Simulation summary

GGA-PBEsol predicts that orthorhombic CuF₄Ga [Cmmm, No. 65] has a D_calc of 4.634 g/cm^3, a b of 7.310 Å and a lattice constant c of 3.048 Å.
PBE+D3(BJ) predicts that rhombohedral Bi₂S₃Sb₂Se₃ [R3m, No. 160] (at 1 gigapascals) (remark: doubtful: the gap is so narrow that the bands may be inverted) has a directionally averaged hole effective mass (harmonic mean) of 0.249 m_0.
DFT-LDA predicts that trigonal Hg₂Sb₂Te₅ [P3m1, No. 156] (P3m1 configuration, 29% heteroatomic pairs) (remark: doubtful: it includes the strain energy of another functional's geometry) has an energy difference ΔE with respect to the P-3m1 arrangement having 29% dissimilar-atom pairs of 27.85 meV per atom.
PBE+D4 gives hexagonal AgAu₂ [P6₃/mmc, No. 194] an E_f of 0.03 eV atom⁻¹.